## trigonal Mn2 Ni1 S2 Se1 [No. 156], +2% biaxial strain in the (11-20) plane
DFT (PBEsol) results
electronic DOS in a window of about ±0.2 eV centered on the Fermi energy: 0.512 states/eV per atom
spin polarization near the Fermi level: 25.92 %
maximum atom-resolved spin moment: 3.758 μ_B
strain energy per atom: 4.896 meV per atom
average of the two in-plane principal stresses (tension taken as positive): 2.170 GPa

## HfSn3S7Se, sheet
HSE03 results
theoretical direct gap E$_{g}$,dir: 1.279 eV

## Na3Fe3GeO8 [P2/m]
DFT (PBEsol) results
mean bond length between the Fe site and its 6 nearest neighbours: 2.000 Å

## Pt4S3Se3Te2 [Pm]
DFT-LDA results
electronic DOS in a window of about ±0.4 eV centered on the Fermi energy: 0.432 states/eV per atom

## tetragonal O4 Ti1 V1 [No. 109]
DFT (PBE) results
V/N: 10 A^3/atom

## monoclinic Al2 B3 N4 P1 [No. 8]
PET-OMAD-S (machine-learned potential) results
E$_{f}$: -0.8 eV atom⁻¹

## Sc2GeTiO7 [Cm]
DFT (r2SCAN) results
V/N: 13 A^3/atom

## HfWO5 [Pm], -3% biaxial strain in the (010) plane
PET-OMat-S (machine-learned potential) results
strain energy per atom: 33.70 meV per atom
average of the two in-plane principal stresses (tension taken as positive): -12.83 GPa

## 4H-SiC [No. 186], -1% uniaxial strain along [11-20]
DFT (PBEsol) results
lowest zone-centre optic mode frequency (negative when imaginary): 187.0 cm⁻¹

## orthorhombic Ca1 Cr1 Mg1 O4 [No. 42]
DFT (PBE) results
remark: not the ground state
maximum atom-resolved spin moment: 1.686 μ_B

## RuCoAl2 [P4/mmm]
DFT (PBEsol) results
V/N: 12 A^3/atom

## trigonal Mo1 S4 Zr1 [No. 156]
rev-vdW-DF2 results
V/N: 20 A^3/atom

## Cu2Al2SSe3 [C2], on the lattice of Cu2Ga2SSe3
DFT (PBE) results
⟨d$_{NN}$⟩: 2.367 Å
mean bond length between the Al site and its 4 nearest neighbours: 2.411 Å

## wurtzite MgTe [No. 186], +1.5% biaxial strain in the (10-10) plane
DFT (PBE) results
average electron effective mass: 0.17 m0

## hexagonal H2 La1 Ni1 Sn1 [No. 194], -1.5% uniaxial strain along [0001]
DFT (PBE) results
mean transverse normal strain: 0.315 %

## cubic In1 P4 Y3 [No. 221]
DFT (PBEsol) results
theoretical band gap: 0.0 eV